First-principles data

DFT-r2SCAN run on YSc4O (Cmcm), (1 5 0) surface plane finished: work function = 3.6 eV
DFT-r2SCAN run on Y2ReC2 (Pnma), (1 0 1) surface plane finished: work function = 3.3 eV
DFT-r2SCAN run on Hf2RuOs (Fm-3m), (110) surface finished: work function = 4.4 eV
DFT-r2SCAN run on Ti5Zn2Al (I4/mmm), (1 0 0) surface plane finished: work function = 3.9 eV
DFT-r2SCAN run on Ti3Ta2MoB4 (Amm2), (0 1 0) surface plane finished: work function = 3.7 eV
DFT-r2SCAN run on BiSb2Te3 (P-3m1), (0001) surface plane finished: work function = 4.5 eV
DFT-r2SCAN run on NbNi2 (Fd-3m), (3 3 1) surface plane finished: work function = 4.2 eV
DFT-r2SCAN run on Ti2Si (I4/mcm), (2 1 1) surface plane finished: work function = 4.2 eV